1. cadmium zinc oxide (CdZn4O5) (space group #8), neutral vacancy on the Zn sublattice (site 3 of 4), 30-atom supercell, elemental reference states: GGA-PBE defect formation enthalpy ΔHf 5.4 eV
2. Si7Ge (space group P-43m): PET-OMat-S (machine-learned potential) frequency of the highest optical mode at Γ in the computed cell 494.1 cm-1, mixing energy relative to Ge and Si in the Fd-3m structure 7.973 meV/atom
3. TiNbAl6 (space group C2/m): GGA-PBE DOS within ~0.4 eV of EF 0.324 states/eV per atom
4. HfSi2C3 (space group #36), (110) face, 5.0 Å thick: r²SCAN mean nearest-neighbor separation 1.875 Å, separation of the film's two opposite outermost atomic planes 3.764 Å, shortest interatomic distance 1.825 Å
5. zirconium nitride (ZrN) (space group #194), B substitutional on N, (0001)-oriented, in-plane biaxial strain of +0.8%, 1 of 18 sites doped: vdW-DF-C09 DOS within ~0.4 eV of EF 0.282 states/eV per atom
6. barium yttrium copper oxide (BaYCu2O5) (space group #123), neutral vacancy on the O sublattice (site 2 of 2), 36-atom host supercell: r²SCAN (remark: doubtful) DOS within ~0.4 eV of EF 0.337 states/eV per atom
7. Ta2Ga3 (space group P4/m), (100) surface, 9.5 Å film: GGA-PBEsol mean nearest-neighbor separation 2.661 Å, separation of the film's two opposite outermost atomic planes 8.043 Å, shortest interatomic distance 2.583 Å
8. C, P on a lattice site in a sheet, doped with 5.56% phosphorus: GGA-PBE conduction band minimum below the vacuum level 4.4 eV
9. L12 Ni3Fe (space group #221), (111) face, 8.1 Å thick: GGA-PBEsol magnetic moment 1.2 μ_B/atom
10. 2H-LiNbS2, (11-20) face, 6.7 Å thick: GGA-PBE (remark: doubtful: the gap is so narrow that the bands may be crossed or inverted) computed smallest direct gap 0.136 eV
11. Sb4Se3Te3 (space group #31): PBE+D3(BJ) (remark: doubtful: the k-points may have missed a band edge, or a crossing of bands) average electron effective mass 0.17 m0
12. cobalt hafnium silicide (Co2HfSi2) (space group #139), (100) face, 5.5 Å thick: GGA-PBEsol DOS within ~0.2 eV of EF 1.021 states/eV per atom
13. Co-Ag-Al compound CoAgAl2 (space group #123), (110) face, 4.0 Å thick: LDA DOS within ~0.2 eV of EF 0.724 states/eV per atom, electron spin polarization in an energy window around EF -6.55 %, highest spin moment of any atom 0.161 μB
14. Sn2S3Se (space group #12), sheet, 1 layer thick: TPSS ionization energy 6.3 eV
15. Fe-Co-Pt compound FeCo2Pt3 (space group #12): EAM (force field) (remark: without LO-TO splitting) highest optical phonon frequency at Γ 242 cm-1
16. magnesium platinum silicide (Mg2PtSi), (10-10) film, around 7 Å in thickness, indices relative to the ordered structure's axes: GGA-PBEsol DOS within ~0.2 eV of EF 0.456 states/eV per atom
17. sodium lithium selenide (NaLiSe) (space group #216), (110) face, 18.4 Å thick: LDA (remark: doubtful: it includes the strain energy of another functional's geometry) surface energy γ 0.5 J m-2
18. sapphire (Al2O3), (0001) face, 8.7 Å thick: GGA-PBE conduction band minimum below the vacuum level 1.8 eV; vs experimental value: Al2O3 (amorphous): electron affinity = 3 eV
19. scandium aluminum nitride (Sc3AlN4) (space group #12), neutral vacancy on the N sublattice (next to 2 Al and 4 Sc), 32-atom supercell, elemental reference states: r²SCAN+D3(BJ) (remark: doubtful: it includes the strain energy of another functional's geometry) defect formation enthalpy ΔHf 4.0 eV
20. SiGe7 (space group P-43m): GFN1-xTB (tight binding) computed HOMO-LUMO gap 0.189 eV
21. wurtzite ZnSe, (10-10) face, 13.8 Å thick: PBEsol+D3(BJ) conduction band minimum below the vacuum level 4.1 eV; vs experimental value: ZnSe (F-43m): electron affinity = 3.9 eV
22. Mo-Al compound MoAl5 (space group #182), (10-10) face, 12.7 Å thick: r²SCAN surface energy γ 2.1 J m-2
23. HfZrO4 (space group Pc), (010) surface, 5.0 Å film: LDA conduction band minimum below the vacuum level 4.0 eV
24. BiSb3Te6 (space group #8), neutral vacancy on the Te sublattice (site 4 of 6), 30-atom supercell, elemental reference states: MS2 (remark: doubtful: it includes the strain energy of another functional's geometry) defect formation enthalpy ΔHf 1.4 eV